HgCd2SSe2 (P3m1)
functional: PBEsol
frequency of the lowest Γ-point optical mode (negative values denote imaginary frequencies): 24.27 cm^-1